compound  symmetry  system  functional  remark  result
ordered GaTe0.375Se0.625  Cm  2D slab, thickness of 2 layers  HSE06+D3  doubtful  electron affinity 4.00 eV
6H hexagonal perovskite Ba3SrTa2O9  -  -  r2SCANh  -  theoretical widest gap near the Fermi level 5.511 eV; theoretical gap between filled and empty levels 5.511 eV
Ga6AlAs5Sb2  P1  silicon incorporated on the antimony sublattice (next to 3 Al and 1 Ga), on 1 of 6 sublattice sites  GGA-PBEsol  -  theoretical gap between filled and empty levels 0.000 eV
HfPtSi2  Pmn2_1  (010)-oriented surface, 5.7 Å thick layer  r²SCAN  -  work function 4.60 eV
PrCoGe3  I4mm  -  HSEsol  -  theoretical band gap 0.00 eV
Ga2TaSbO8  Cmmm  neutral oxygen vacancy (next to 2 Ga and 1 Ta), periodic cell with 24 atoms  r²SCAN  -  theoretical widest gap near the Fermi level 2.118 eV; theoretical gap between filled and empty levels 0.000 eV
SrPd2InSi  P4/nmm  neutral palladium-on-indium antisite, periodic cell with 30 atoms  rev-vdW-DF2  -  density of states within about 0.4 eV of the Fermi level 0.519 states/eV per atom
Mn4BeSn7  Imm2  two widely spaced dopants  r²SCAN  -  density of states within about 0.4 eV of the Fermi level 0.501 states/eV per atom; spin polarisation near the Fermi level -23.99 %; largest spin moment on one atom 3.776 μB
CaCdI4  C2/m  sheet, 2 layers  PET-OMAD-S+D3(BJ) (machine-learned potential)  -  cleavage energy 0.35 J/m2
Co3Ni8  C2/m  (100)-oriented surface, 3.8 Å thick layer  LDA (VWN)  doubtful: it includes the strain energy of another functional's geometry  surface energy 3.03 J/m2
K2AcBiSe4  P2/m  neutral bismuth vacancy, 32-atom simulation cell, with respect to the elemental phases  GGA-PBEsol  -  formation energy 4.98 eV
ScCuSSe  C2/m  -  vdW-DF3-opt1  -  theoretical smallest direct gap 0.889 eV
FrNa2P  Pmmn  neutral phosphorus vacancy, 32-atom simulation cell, with respect to the elemental phases  GGA-PBEsol  -  formation energy 2.12 eV
TaMo3  P4/nmm  titanium incorporated on the tantalum sublattice, on 1 of 8 sublattice sites  BEEF-vdW  doubtful: it includes the strain energy of another functional's geometry  substitution energy -0.09 eV
HfPd9Zn2  P4/mmm  platinum incorporated on the palladium sublattice (site 2 of 4), on 1 of 36 sublattice sites  r²SCAN  -  density of states within about 0.4 eV of the Fermi level 0.761 states/eV per atom
Ba4P2S  I4_1/amd  neutral interstitial fluorine atom, 28-atom simulation cell, with respect to the elemental phases  AM05  doubtful: it includes the strain energy of another functional's geometry  formation energy -3.69 eV